Computed values

Q: What does HSE06 on r²SCAN geometries give for an O atom (bonded to 3 In at 2.08 to 2.13 Å) in a-InGaZnO<sub>4</sub> at a low density of 5.53 g/cm³ (quenched sample no. 8, free of defects) (remark: such values missed their lab check; a learned potential made the glass)?
A: The quadrupole coupling C_Q of ¹⁷O is 4.09 MHz.